[r2SCAN+rVV10] BaLaAgCl6 (space group No. 163): electron density of states mass = 45 m_e, effective density of conduction states at 300 K = 7.5e+21 per cm³, distance to the next conduction band = 0.00 eV, hole mass = 19 m_e, hole density of states mass = 17 m_e, effective density of valence states at 300 K = 1.7e+21 per cm³
[r2SCAN+U] RbCo(SO4)2 (space group No. 2): electron density of states mass = 19 m_e, effective density of conduction states at 300 K = 2.1e+21 per cm³, distance to the next conduction band of its spin = 0.17 eV, hole mass = 7.7 m_e, hole density of states mass = 11 m_e, effective density of valence states at 300 K = 8.7e+20 per cm³
[r2SCAN+U] MnVCl4 (space group Imma): electron density of states mass = 4.3 m_e, effective density of conduction states at 300 K = 2.2e+20 per cm³, distance to the next conduction band of its spin = 0.12 eV, hole mass = 14 m_e, hole density of states mass = 19 m_e, effective density of valence states at 300 K = 2.1e+21 per cm³
[r2SCAN+U] Mg2FeSbO6 (space group No. 11): electron density of states mass = 28 m_e, effective density of conduction states at 300 K = 3.6e+21 per cm³, distance to the next conduction band of its spin = 0.00 eV, hole mass = 6.9 m_e, hole density of states mass = 12 m_e, effective density of valence states at 300 K = 1e+21 per cm³